NiPdGe2 [#31], (010) face, 16.7 Å film; GGA-PBE; specific surface energy 1.42 J/m²